Computed values

At the r²SCAN level, the (10-10) surface of FeNi3 (P63/mmc) (ending in 2 Ni over FeNi) shows a tensile surface stress averaged over directions of 1.4 N/m.

According to r²SCAN, the (101) surface of Ti3C2N (Immm) (ending in TiC over TiN) has a work function of 3.7 eV.

According to r2SCAN with HSE06 band edges, iron at the tin position in Sn2ZnO5 (Cmcm) (remark: further charges may be stable) has a transition level above valence band (+1/0) of 0.92 eV, a transition level below conduction band (+1/0) of 1.82 eV, a transition level above valence band (0/-1) of 1.64 eV and a transition level below conduction band (0/-1) of 1.10 eV.

According to r2SCAN with HSE06 band edges, a native oxygen interstitial in AuSbO3 (C2/m) (equilibrated with the crystal's decomposition phases) (remark: further charges may be stable; The perfect crystal gains by a distortion that a defect or a carrier set off in another calculation, so it is probably unstable at 0 K, and these numbers are for the undistorted form) has a formation energy with Fermi level in mid gap of 1.86 eV.

According to HSE, the (10-11) surface plane of antarcticite (CaCl2·6H2O) (H termination above HO2, from the bulk band edges) has an ionization energy of 8.1 eV.

At the r²SCAN level, the (100) surface plane of NaV3P3O12 (Ima2) (a half-occupied layer of O termination above a half-occupied layer of NaPO2, a half-occupied layer of O and VO2) shows a work function of 5.0 eV.

At the r2SCAN with HSE06 band edges level, N on Al's site in YAl3N4 (Cm) (site 2a at 0.75 0 0.41, in the growth that favours it most) (remark: further charges may be stable) shows a formation energy with Fermi level at valence band top (charge +1) of 4.37 eV, a formation energy with Fermi level at valence band top (charge 0) of 5.55 eV, a formation energy with Fermi level at valence band top (charge -1) of 8.01 eV, a formation energy with Fermi level at valence band top (charge -2) of 10.56 eV, a formation energy with Fermi level at valence band top (charge -3) of 13.40 eV and a formation energy with Fermi level at valence band top (charge -4) of 17.39 eV.

At the r2SCAN with HSE06 band edges level, lithium at the strontium position in Sr6YRhB6O18 (R-3) (remark: further charges may be stable) shows a zero phonon line (electron capture at charge 0) of 2.98 eV, a relaxation energy (electron capture at charge 0) of 0.92 eV, a mean phonon energy (electron capture at charge 0) of 96 meV, a lower bound on the Huang Rhys factor (electron capture at charge 0) of 9.6, a classical barrier to nonradiative capture (electron capture at charge 0) of 1.15 eV and an emission peak if radiative (electron capture at charge 0) of 2.06 eV.

According to r²SCAN, a neutral yttrium vacancy defect in MoYC2 (Pnma) (Y-rich regime) has a unrelaxed formation energy of 6.30 eV and a change of net moment of 0.0 μB.

At the r2SCAN+rVV10 level, a self-trapped hole (STH) in BeZnTe2 (Pmn2_1) (remark: no self-trapped carrier was found) shows a trapping energy of 0.00 eV.

According to r2SCAN+rVV10, the (10-1) surface plane of C12H14N2NiO4 (C2/c) (a half-occupied layer of H termination above 0.5 H (out of C2H), a half-occupied layer of H, a half-occupied layer of N, a half-occupied layer of C, a half-occupied layer of CH, a half-occupied layer of H, a half-occupied layer of H, H, H, a half-occupied layer of CH, a half-occupied layer of C, a half-occupied layer of N, a half-occupied layer of H, C2H0.5 (out of C2H), O, a half-occupied layer of H and O) has an outer atoms move out from slab middle (H) of 0.08 Å.

At the HSE level, a carbon–zinc defect pair (C_N–Zn_Ga) in wurtzite GaN (P6_3mc) shows a net spin moment (charge +4) of 0 μB, a net spin moment (charge -1) of 1 μB and a net spin moment (charge -2) of 0 μB.

At the r²SCAN level, the (100) surface plane of GaNiFe2 inverse Heusler alloy (a half-occupied layer of FeGa termination above FeNi) shows a work function of 4.2 eV.

At the r2SCAN+rVV10 level, the (0001) surface plane of IrInSe3 (R-3) (a half-occupied layer of In termination above 3 Se) shows an outer atoms move out from slab middle (In) of -0.06 Å.

At the r2SCAN with HSE06 band edges level, potassium at the barium position in Ruddlesden–Popper Sn2Ba3O7 (Wyckoff 4e, x = 0, y = 0, z = 0.19) (remark: further charges may be stable) shows a transition level above valence band (0/-1) of 0.77 eV and a transition level below conduction band (0/-1) of 2.77 eV.

At the r2SCAN with HSE06 band edges level, promethium at the strontium position in TaGaSrO5 (C2/c) (remark: further charges may be stable; 4f levels left out) shows a transition level above valence band (+1/0) of 4.79 eV and a transition level below conduction band (+1/0) of 0.43 eV.

At the r2SCAN with HSE06 band edges level, Zn vacancy in Zn3P2S8 (P-4n2) (site 2a at 0 0 0) (remark: further charges may be stable) shows a transition level above valence band (-1/-2) of 1.06 eV and a transition level below conduction band (-1/-2) of 2.39 eV.

According to r2SCAN with HSE06 band edges, zirconium at the lanthanum position in NiMgLa2O6 (R-3) (at the chemical potential limit most favorable to the defect) (remark: further charges may be stable) has a formation energy with Fermi level at valence band top (charge +1) of 0.45 eV and a formation energy with Fermi level at valence band top (charge 0) of 2.48 eV.

At the r2SCAN with HSE06 band edges level, carbon at the oxygen position in BiBO3 (P2_1/c) (Wyckoff site 4e at 0.43, 0.61, 0.33, growth conditions giving the lowest defect formation energy) shows a formation energy with Fermi level at valence band top (charge -2) of 9.54 eV.

According to r²SCAN, a neutral chromium vacancy defect in CrBa3O6 (Cmc2_1) (Cr-rich regime) has a change of net moment of 0.0 μB.

At the r²SCAN level, the (100) surface plane of L21 VFe2Si (a half-occupied layer of Fe termination above VSi) shows a work function of 4.2 eV.

At the r2SCAN+U level, the (110) surface plane of tetragonal spinel V2MnO4 (I4_1/a) (a half-occupied layer of Mn termination above 2 O) shows a filled surface states above valence top of 0.30 eV and a tensile surface stress averaged over directions of 0.7 N/m.

According to r2SCAN+rVV10 with HSE06 band edges, a nitrogen vacancy defect in ZnC6H2O4N2·2H2O (P-1) (equilibrated with the crystal's decomposition phases) (remark: further charges may be stable) has a formation energy with Fermi level in mid gap of 2.02 eV.

At the r²SCAN level, the (103) surface plane of Ca2YW2O12As (I4_1/a) (Ca2YO2 termination above O) shows an outer atoms move out from slab middle (Ca) of -0.24 Å and an outer atoms move out from slab middle (Y) of -0.36 Å.

According to r2SCAN+U+rVV10, InCoCl6 (C2) has a layer thickness between outermost nuclei of 2.68 Å, a layer spacing in the crystal of 5.75 Å and a shortest contact between layers of 3.53 Å.

At the r2SCAN with HSE06 band edges level, a lanthanum antisite on the calcium site in Ca4LaO10B3 (Cm) (4b (0.13 0.32 0.34), allowed μi giving the lowest defect E_form) (remark: further charges may be stable) shows a formation energy with Fermi level at valence band top (charge +1) of -3.69 eV.

At the r²SCAN level, the (10-11) surface plane of C14 Mg2Sr (Mg termination above Mg and Mg and, on the other side, Sr termination above Sr and 2 Mg) shows a mean surface energy of 0.69 J/m² and a mean tensile surface stress averaged over directions of 0.3 N/m.

According to r2SCAN with HSE06 band edges, aluminum at the silicon position in Ga2MgSiAs4 (I-42m) (at the chemical potential limit most favorable to the defect) has a formation energy with Fermi level in mid gap of 0.39 eV.

According to DD-RSH-CAM, Al on Mg's site in Cu2MgSnSe4 (I-4) has a transition level above valence band (+1/0) of 1.34 eV and a transition level below conduction band (+1/0) of 0.01 eV.

At the PBE0 level, a carbon–magnesium defect pair (C_N–Mg_Al) in wurtzite AlN shows a binding energy (positive if they attract) (C_N(+1) + Mg_Al(-1) → C_N–Mg_Al(0)) of 1.00 eV, a binding energy (positive if they attract) (C_N(0) + Mg_Al(-1) → C_N–Mg_Al(-1)) of 0.43 eV and a binding energy (positive if they attract) (C_N(-1) + Mg_Al(-1) → C_N–Mg_Al(-2)) of -0.96 eV.

At the r2SCAN with HSE06 band edges level, a gallium antisite on the lanthanum site in GaLaSrO4 (I4mm) shows a zero phonon line (electron capture at charge +1) of 3.91 eV, a relaxation energy (electron capture at charge +1) of 1.09 eV, a mean phonon energy (electron capture at charge +1) of 42 meV, a lower bound on the Huang Rhys factor (electron capture at charge +1) of 25.9, a classical barrier to nonradiative capture (electron capture at charge +1) of 1.84 eV and an emission peak if radiative (electron capture at charge +1) of 2.83 eV.

At the r2SCAN with HSE06 band edges level, Mg on Cu's site in Cu10Te4S13 (Cm) (site 4b at 0.21 0.25 0.5) (remark: further charges may be stable) shows a transition level above valence band (+1/0) of 1.18 eV and a transition level below conduction band (+1/0) of 0.07 eV.